1. Mo3Cr3Si2 (space group R32), -1.5% strain applied along the [0001] axis: DFT-r2SCAN density of states within about 0.2 eV of the Fermi energy 0.586 states/eV per atom, strain energy per atom 3.298 meV atom⁻¹, stress along the uniaxial loading direction (positive for tension) -5.372 GPa
2. B2NP (space group P-6m2): DFT (LDA) (remark: without LO-TO splitting) top zone-centre optical mode 1366 cm^-1
3. TiSiC2 (space group P-4m2): LAK electron effective mass 0.53 mₑ
4. In3GaSb4 (space group P-43m): revPBE+D3 (remark: doubtful; without LO-TO splitting) top zone-centre optical mode 189 cm^-1
5. Zr3Ti4N7 (space group R3m), -1.5% strain applied along the [0001] axis: MACE-MPA-0 (machine-learned potential) average volume per atom 10.7 A^3/atom
6. beta-MoGe2, (001) in-plane biaxial strain of -1%: DFT-PBEsol relative change in the (001) interplanar spacing 0.505 %
7. Ru3Pt2 (space group P-3m1): DFT-PBE density of states within about 0.2 eV of the Fermi energy 1.405 states/eV per atom
8. CuAlTe2 (space group P3m1), (0001) in-plane biaxial strain of +0.5%: DFT (LDA) strain energy per atom 0.437 meV atom⁻¹, direction-averaged in-plane stress σ_ip (positive for tension) 0.599 GPa
9. SrCaHfSnO6 (space group F-43m): DFT-r2SCAN calculated density 6.439 g/cm^3, ⟨d_NN⟩ 2.198 Å, unit cell dimension a 8.130 Å, average nearest-neighbor distance at the 6-coordinate Sn site 2.028 Å
10. ScIn2GaO6 (space group R3), +3% equibiaxial strain in (0001), other strain components zero: DFT-PBE (remark: doubtful) strain energy per atom 25.82 meV atom⁻¹
11. Se (space group Pmma): r²SCAN+D3(BJ) unit cell dimension a 8.284 Å, lattice constant b 2.700 Å, c lattice constant 4.232 Å, calculated density 5.541 g/cm^3, ⟨d_NN⟩ 2.615 Å, minimum distance from Se to its nearest neighbors 2.615 Å; vs measured: Se (P3121): density = 4.809 g/cm³ (299 K)
12. ZrTi2GeO8 (space group P2), +3% axial strain along [010] at fixed cross-section: DFT-HSE06 theoretical lowest direct band-gap energy E_dir 4.151 eV
13. Co3Ni3Sn4S4 (space group Cm), (001) in-plane biaxial strain of -0.8%: DFT-r2SCAN density of states within about 0.4 eV of the Fermi energy 0.565 states/eV per atom
14. Ge2ZrHfO6 (space group Pmm2): rev-vdW-DF2 (remark: doubtful: it includes the strain energy of another functional's geometry) ΔH_f -2.51 eV per atom
15. HgZnS2 (space group P63mc): PET-OMat-S (machine-learned potential) average volume per atom 23.4 A^3/atom
16. Ge5Si (space group P-3m1), (0001) in-plane biaxial strain of -1%: DFT-PBEsol (remark: doubtful: the gap is so narrow that the bands may be crossed or inverted) theoretical lowest direct band-gap energy E_dir 0.023 eV